DFT results

When rhombohedral PdPbF6 [#148] (-1% equibiaxial strain in (0001)) is calculated with HSE12s+SOC (remark: doubtful: it relaxed to a cell whose proportions differ from the given one's by over 8%), the calculated Eg (direct) is 3.596 eV, the energy relative to the unstrained structure is 0.106 meV atom⁻¹ and the half-trace of the in-plane stress tensor (compression negative) is -0.072 GPa.
When tetragonal Ba2Cd2P2O [#139] (in the unit cell of Ba2Sr2P2O) is calculated with GAM, the DOS within ~0.2 eV of EF is 0.242 states/eV per atom.
When trigonal Mo3S3Se2Te [#156] (+1.6% [1-100] uniaxial strain, lateral dimensions fixed) is calculated with HSE06+D3(BJ), the energy relative to the unstrained structure is 3.217 meV atom⁻¹ and the applied uniaxial stress (σ > 0 for tension) is 3.408 GPa.
When monoclinic K2LuGaO4 [#10] is calculated with DD-RSH-CAM, the calculated Eg (direct) is 5.997 eV.
When monoclinic KNa2TlBrCl3 [#6] is calculated with PET-OMat-S+D3(BJ) (machine-learned potential), the volume per atom is 28 Å³/atom.
When monoclinic Cs2ZrBr5Cl [#8] is calculated with PBEsol, the volume per atom is 34 Å³/atom.
We ran optB86b-vdW on triclinic ordered YAl0.5In0.5Br4 [#2] (remark: doubtful: it includes the strain energy of another functional's geometry) and found that its E_f is -1.7 eV per atom.
We ran r2SCAN on monoclinic ordered CaGaAlSe3.5S0.5 [#6] and found that its calculated band gap Eg is 1.4 eV.
When rhombohedral PbSnSSe [#160] (+2.4% biaxial strain in (0001), no Poisson relaxation) is calculated with PBEsol, the lowest Γ-point phonon frequency excluding acoustic modes (imaginary reported as negative) is -42.32 cm⁻¹.
When tetragonal NaCdP [#129] is calculated with PBEsol, the bulk elastic modulus is 42 GPa.
We ran MACE-MPA-0 (machine-learned potential) on rhombohedral BaV2As2O11 [#166] and found that its lowest Γ-point phonon frequency excluding acoustic modes (imaginary reported as negative) is -344.8 cm⁻¹.
When AgCuGa2SeSTe2 [P1] is calculated with HISS, the vL (polycrystal) is 3.989 km s⁻¹, the vt (polycrystal) is 2.102 km s⁻¹ and the Debye temperature from elastic wave velocities is 239.0 K.
When orthorhombic V5Pd [#65] (under 3 GPa) is calculated with MEAM (force field) (remark: doubtful: it relaxed to a cell whose proportions differ from the given one's by over 8%), the volume per atom is 14 Å³/atom.
When tetragonal AgPbTeF [#129] is calculated with r2SCAN (remark: doubtful), the CBM effective mass is 0.29 m0.
We ran HSE06 on rhombohedral ordered Sc0.4Ga0.2Al0.4N [#166] and found that its CBM effective mass is 0.43 m0.
We ran LDA on trigonal NbVInC [#164] and found that its DOS within ~0.2 eV of EF is 0.656 states/eV per atom.